DFT results

Formula & Space group & System & Theory & Result & experiment \\
\hline
FeTaO$_{4}$ (iron orthotantalate) & I$\bar{4}$m2 & biaxial ε$_{∥}$ = -2.4%, (001) plane & PBEsol+U & highest spin moment of any atom 4.189 μ_B & unstrained FeTaO4 (P42/mnm): ordered moment 2.96 μB (for Fe, 77 K) \\
F6 Na1 Ru1 & R$\bar{3}$ & biaxial ε$_{∥}$ = -1%, (0001) plane & MS1 & highest spin moment of any atom 2.171 μ_B; strain energy 0.591 meV atom⁻¹; mean biaxial stress (tension positive) -0.071 GPa & - \\